MACE-MPA-0 (machine-learned potential) gives PtCu3Al4 [No. 123] a lowest optical phonon at the zone centre (negative if imaginary) of 70.30 cm⁻¹.
WC gives Mn3PtPd2 [No. 123] (remark: not the ground state) a density of states within about 0.2 eV of the Fermi level of 0.467 states/eV per atom, a spin polarisation near the Fermi level of -36.47 % and a largest spin moment on one atom of 3.791 μB.
AM05 predicts that AgBiSb2Te4 [Cmmm] (remark: doubtful: it includes the strain energy of another functional's geometry) has an energy relative to the I4/mmm order of -20.95 meV/atom.
r2SCAN gives LaO2 [C2/m] a volume of 15.5 Å³ per atom.
BEEF-vdW gives Sr2TaNO3 [No. 71] (at 6 GPa) (remark: doubtful) a mean electron effective mass of 0.26 electron masses.
TM gives CrRh2Se4 [C2/m] (spins up-up-down) a largest spin moment on one atom of 2.827 μB.
r2SCAN+rVV10 gives HNiSe2 [Pmn21] a volume of 16.8 Å³ per atom.
r2SCAN gives SrCoMgGa2 [No. 123] a formation energy of -0.24 eV per atom.